DFT results

Q: What does WC give for a thin (0001)-oriented layer of Sn2V (~7 Å thick)?
A: The net spin moment is 0.78 μB/atom.

Q: What does r²SCAN give for AlCu4La2Sn3 in P-4m2, no. 115?
A: The electronic DOS in a window of about ±0.4 eV centered on the Fermi energy is 0.374 states/eV per atom.

Q: What does DSH give for HfO8Si2Ti in C222, no. 21?
A: The calculated widest DOS gap near the Fermi level E_F is 5.683 eV and the calculated HOMO-LUMO gap is 5.683 eV.

Task: estimate the PET-OMat-S (machine-learned potential) result for a Zn-on-Si substitution (ZnSi) in FeSi2Zr6 in P31m, no. 157 (on 1 of 6 sublattice sites).
Answer: energy of substitution 1.66 eV